amorphous InGaZnO₄ generated with a cooling rate of 3 K/ps, O atom (neighbours Ga at 1.83 Å (which has 4 O), Zn at 1.88 Å (4 O), Zn at 2.02 Å (4 O)), defect-free, quenched sample 7, 1 eV broadening, energy scale calibrated to ZnO's measured peak | r2SCAN with a full core hole (remark: not checked against measurements; a learned potential made the glass) | cross section at the 1st of 3 maxima in the O K-edge NEXAFS spectrum 1.17 Mb | X-ray absorption cross-section σ at the 2nd of 3 O K-edge peaks 0.91 Mb | maximum cross-section of the 3rd of 3 peaks in the O K-edge absorption spectrum 0.54 Mb
RhAl (CsCl prototype), Σ5 (310)[001] symmetric tilt GB, Sn on Rh site, substituting on the most compressed Rh site, one solute atom per 0.84 nm² | r2SCAN (remark: not checked against measurements) | solute binding energy relative to a substitutional site in bulk RhAl, negative if bound -0.68 eV
phosphorus on the silicon site near the SiO₂/silicon(001) interface, 2.7 Å into the Si from interface 1 | r2SCAN (remark: one site in one model; one charge is only metastable; includes a wider rearrangement of the stack; the same calculation in HSE06 missed its lab check) | (0/-1) charge transition level above the Si VBM 0.98 eV
the reaction CH3Cl* → CH3* + Cl* on Al-terminated D023-ZrAl3(110) | harmonic transition-state theory on RPBE//rev-vdW-DF2 | log10 of the forward rate constant in s⁻¹ at 200 °C 10.0 | log10 of the forward rate constant in s⁻¹ at 300 °C 10.6 | log10 of the forward rate constant in s⁻¹ at 400 °C 11.0 | log10 of the reverse rate coefficient in s⁻¹ per surface site at 300 °C, for unit coverages of the reacting species -6.3 | log10 of the reaction probability per incident gas molecule at 300 °C -4.3
Si(100)-(2×1), with one H on each dimer atom, Sb atom (in Cl2Sb; bonded to 2 Cl, and to Si of the surface) of the adsorbed product of the step Si-H* + SbCl3 → Si-SbCl2* + HCl, coverage 0.85 per nm² | r2SCAN on r2SCAN+rVV10 geometries (remark: the product may have lower forms; less sure, as electrons probably drifted into a level that the hole pulls down) | Bader atomic charge q(Sb) in the core-hole final state, hole charge counted 0.99 e | screening electrons gained by the adsorbate with the core hole (Bader count, which overstates charge transfer) 0.64
an N vacancy near the interface of Si3N4 on the polar faces of GaN, 6.0 Å into the GaN from interface 2, the N face, (000-1), of GaN against Si3N4, at a site bonded to 4 Ga | r2SCAN (remark: one site in one model; the same calculation in HSE06 missed its lab check) | E_t − E_v (+1/0), GaN 2.30 eV
otherwise clean AlN(10-10) surface, reaction SiH4(g) + NH2* → NH(SiH3)* + H2(g) (exchange with a surface group; the two bonds swap partners) at a surface Al atom, a neighbouring N bears H, 1.23 nm² cell | transition-state theory on rev-vdW-DF2//r2SCAN+rVV10 (remark: not checked against measurements; other bonds change too) | log10 of the number of barrier crossings per second per free site from the gas at 1 Torr, 1100 °C -2.0 | log10 of the number of barrier crossings per second per free site from the gas at 1 Torr, 1350 °C -1.3 | log10 of the number of barrier crossings per second per free site from the gas at 1 Torr, 1600 °C -0.8 | log10 of the rate constant in s⁻¹ from the adsorbed state at 1100 °C 7.7
gaseous CoCp(NCMe), name: (acetonitrile)(cyclopentadienyl)cobalt | PBE0-D3(BJ)//ωB97X-D3(BJ) (remark: the singlet is spin-contaminated, so the true gap may differ much; a ground state's spin is unsure) | ΔE_elec(singlet − triplet) 0.41 eV
Mo((CH3)3CN)2Cl2 adsorbed on Mo(110) precovered with 6.8 Cl per nm², 1.75 nm² cell | optB88-vdW//rev-vdW-DF2 (remark: the same calculation in rev-vdW-DF2 missed its lab check on clean surfaces; a ligand has nearly left the adsorbed molecule; an adsorbed state may be short-lived; it may split as it lands) | ΔE_ads relative to the clean surface (positive = weaker adsorption) 3.54 eV
bare In₂O₃(111) in the bixbyite structure, band of the Mo-Cl stretch of Cl bonded to Mo (one mode per cell) at the reacting site after the step MoO2Cl2 → MoO2Cl* + Cl*, 1.8 nm² cell | PBEsol (remark: other bonds also changed, which the equation doesn't show; the product may have lower forms) | d_avg of the bonds involved in the stretching mode 2.242 Å
pristine TiN(100), N atom (bonded to 2 C and Si, and to Ti of the surface) of intact adsorbed SiH3(NMe2), coverage 0.86 per nm² | r2SCAN+rVV10 | N–C bond length 1.47 Å | N–Si bond length 1.80 Å | adsorbate–substrate bond distance d(N–Ti) 2.45 Å | height h above the top non-H atom of the adsorbate-free slab 2.3 Å
clean wz-ZnO(10-10) surface, ordered monolayer of the phosphonic acid C11H25O3P (R-PO(OH)2 → RPO3H* + H*, R = undecyl, H* on a surface anion), 2.39 molecules per nm², 2 per cell | BEEF-vdW on rev-vdW-DF2 geometries (remark: not checked against measurements; protons moved, so the layer isn't quite the equation's product) | energy of reaction per attached molecule starting from the unfunctionalised substrate and the gas (negative if downhill) -3.66 eV
bare Ta(110), Hf atom (in C6H18HfN3; bonded to 3 N, and to Ta of the surface) of the adsorbed product of the step Hf(NMe2)4 → Hf(NMe2)3* + NMe2*, coverage 0.81 per nm² | RPBE ΔSCF on r2SCAN+rVV10 geometries (remark: not checked against measurements; the product may have lower forms; less sure for a transition metal in a compound) | ΔBE Hf 4f7/2 + φ (ref. Hf bonded to 4 N in gaseous Hf(NMe2)4, φ of the adsorbate-free surface) -0.53 eV
the gas-phase abstraction WH2Cp2 + F → WHCp2 + HF | ωB97X-D3(BJ) | entropy of activation at 298 K and 1 bar (doublet pathway, from separated reactants) -114.1 J/(mol K) | ZPE correction to the doublet barrier height measured from the isolated reactants -0.8 kJ mol⁻¹
H₂O + Ge(OH)₃(NHGeF₃) → Ge(OH)₃(NH₂) + GeF₃(OH) (in water), undissociated molecules at 1 mol/L in pure water, no explicit solvent | DLPNO-CCSD(T)/CBS//B3LYP-D4 plus ωB97M-V/SMD solvation (remark: checked against only a few measurements) | Δ_rG(25 °C) -5.9 kJ mol⁻¹
amorphous mixed oxide of indium, gallium and zinc in the atomic proportions 10:1:1, In atom (bonded to 6 O at 2.07 to 2.46 Å) (the higher in coupling of 2 such), defect-free, quenched sample 7 | HSE06 on r2SCAN geometries (remark: such values missed their lab check, which had only other elements; a learned potential made the glass) | ¹¹⁵In C_Q -275 MHz
Rh deposition reaction RhH(PF₃)₄ (g) + 1/2 O₃ (g) → Rh (s) + 4 PF₃ (g) + 1/2 O₂ (g) + 1/2 H₂O (g) | ωB97M-V with measured sublimation enthalpies (remark: this method missed its lab check) | Δ_rH(298 K) -0.71 eV
platinum cluster (n = 6) on a monolayer MoTe₂ support, unreacted with the surface | HSE06+D3(BJ)//r2SCAN+rVV10 (remark: the same calculation in r2SCAN+rVV10 missed its lab check; rests on an intact structure that is metastable against reacting with the surface; the program warned about an electronic state; the flat form isn't level) | energy of the heaped or upright form relative to the flat-lying form -0.25 eV
amorphous mixed oxide of indium, gallium and zinc in the atomic proportions 2:1:2, Zn atom (bonded to 4 O; 3.02 Å from the defect) at interstitial H (charge -1; as a hydroxyl; nearest metals Zn at 2.4 Å, In at 2.5 Å, Zn at 2.6 Å, Zn at 3.0 Å and In at 3.0 Å) | r2SCAN (remark: not checked against measurements; a learned potential made the glass; it may ionize in a larger cell; metals trap two of the electrons, and in HSE06 such forms are almost never as stable as charge +1; includes a lasting rearrangement of the glass; without the cell's charged background, about 0.2 eV higher per unit of positive charge; with the core hole its sign may differ) | Zn 1s binding energy shift without final-state effects, relative to the Zn average in the defect-free film 0.00 eV | defect-induced initial-state shift in the Zn 1s binding energy of the same atom 0.12 eV
gaseous SeMe(vinyl), name: methyl(vinyl)selenium | G0W0@ωB97X-D3(BJ)//ωB97X-D3(BJ) | vertical ionization energy from occupied level 1 (counted from the HOMO, degenerate levels as one) 8.2 eV | vertical ionization energy from occupied level 2 (counted from the HOMO, degenerate levels as one) 11.2 eV | vertical ionization energy from occupied level 3 (counted from the HOMO, degenerate levels as one) 12.2 eV | vertical ionization energy from occupied level 4 (counted from the HOMO, degenerate levels as one) 14.3 eV | vertical ionization energy from occupied level 5 (counted from the HOMO, degenerate levels as one) 15.0 eV | vertical ionization energy from occupied level 6 (counted from the HOMO, degenerate levels as one) 15.1 eV
ordered In₀.₂₅Al₀.₇₅As in P-43m, copper interstitial, an ordered alloy | DD-RSH-CAM (remark: a lower state may be missing; less sure for a partly filled d or f shell; this method missed its lab check) | (+1/0) charge transition level above the VBM 2.19 eV | (+1/0) charge transition level below the CBM 0.07 eV
bare monoclinic-phase HfO₂ (001) substrate, surface Hf atom (bonded to 6 O; 0.8 Å below the adsorbate-free surface's top heavy atom) beside intact adsorbed RuCp2, coverage 0.95 per nm² | PBEsol ΔSCF on r2SCAN+rVV10 geometries (remark: its lab check passed, but had no case like this; the surface is metastable, as it has a lower form; its calibration, in a metal, may not carry over; a bond of the surface opens; less sure for a transition metal in a compound) | BE(Hf 4f7/2) relative to E_vac of the surface prior to adsorption (single-line experimental calibration) 21.52 eV
TiTaN2 in I41/amd, Pd on Ti's site, an ordered alloy | r2SCAN | q_Bader(Pd) 0.14 e | Pd site moment, m(Pd) 0 μB | relaxation volume 6.6 Å3 | shortest Pd-N interatomic distance 2.02 Å
ordered Mg₀.₇₅Cd₀.₂₅Te in P-43m, chlorine interstitial, an ordered alloy, with the pure elements as reservoirs | r2SCAN+rVV10 with HSE06 band edges (remark: a lower state may be missing; not checked against measurements) | ΔH_f (E_F = E_VBM + E_g/2) -0.88 eV | ground-state defect charge for E_F − E_V = E_g/2 -1 e